First-principles data

YIr2Al2 [I4/mmm] by r2SCAN -> ρλ figure of merit along the worst transport axis 13.5 ×10⁻¹⁶ Ω m²